First-principles data

4H-SiC:Mn (P63mc, 1.56% of Si sites, [Mn] = 7.6×10²⁰ cm⁻³), neutral impurity under periodic boundary conditions, cubic-like (k) site surrounded by 4 C, site-symmetry group 3m, cell held at the undoped r2SCAN lattice, without spin-orbit coupling by DFT (r2SCAN) (remark: not checked against measurements; another form is close in energy, and other methods may prefer it) → computed mean energy of the second-lowest majority-spin Mn d level in the gap (above the valence band edge) 1.53 eV, computed bottom of the second-lowest majority-spin Mn d level in the gap (above the valence band edge) 1.44 eV, computed top of the second-lowest majority-spin Mn d level in the gap (above the valence band edge) 1.60 eV, filling of the second-lowest majority-spin Mn d level in the gap 0.0 %, share on Mn of the second-lowest majority-spin Mn d level in the gap 53 %